{"formula": "wurtzite AlN", "sg": "P63mc", "case": "Y on Al's site, in the growth that favours it most, with chemical potentials relative to the elements of -1.03 eV for Y and -0.37 eV for Al", "xc": "r2SCAN with HSE06 band edges", "remark": "not converged with the cell's size; not checked against measurements", "formation energy with Fermi level at valence band top (charge 0) [eV]": 2.14, "formation energy with Fermi level at valence band top (charge -1) [eV]": 8.05, "formation energy with Fermi level in mid gap [eV]": 2.14}
{"formula": "β-Si3N4(0001) with 6.0 OH and 6.0 NH per nm²", "case": "RuO4 adsorbed, 1.50 nm² cell", "xc": "HSE06-D3(BJ)//r2SCAN+rVV10", "remark": "not checked against measurements; the slab has a lower form", "molecular adsorption energy (negative if bound) [eV]": -0.50}
{"formula": "metathesis reaction MoCl5 + SiH(CH3)3 → MoHCl4 + SiCl(CH3)3 in the gas phase", "xc": "transition-state theory with Eckart tunneling on r2SCAN-D4//ωB97X-D3(BJ)", "remark": "not checked against measurements", "log10 of the rate constant in cm³ molecule⁻¹ s⁻¹ (100 °C, high-pressure limit)": -18.2, "log10 of the rate constant in cm³ molecule⁻¹ s⁻¹ (200 °C, high-pressure limit)": -17.6, "log10 of the rate constant in cm³ molecule⁻¹ s⁻¹ (300 °C, high-pressure limit)": -17.1, "log10 of the rate constant in cm³ molecule⁻¹ s⁻¹ (400 °C, high-pressure limit)": -16.8}
{"formula": "α-Al2O3", "sg": "R-3c", "case": "Fe on Al's site, with the pure elements as reservoirs", "xc": "rev-vdW-DF2 with HSE06 band edges", "remark": "not checked against measurements", "formation energy with Fermi level in mid gap [eV]": 5.24, "most stable charge with Fermi level in mid gap [e]": 0.00}